First-principles data

DFT (r2SCAN) gives monoclinic AgGaSeS in Cc (at 300 K) an intragranular κ_lat along the a axis (grain size 100 nm) of 0.62 W/(m K), a lattice thermal conductivity along the b axis within a single 100 nm grain of 0.57 W/(m K) and a grain-interior phonon thermal conductivity parallel to c at 100 nm grain size of 0.66 W/(m K).